When the gas-phase dissociation B(CF3)2 → B(CF3) + CF3 is calculated with r2SCAN-D4//ωB97X-D3(BJ) (remark: not checked against measurements), the bond dissociation energy D_0 is 3.55 eV.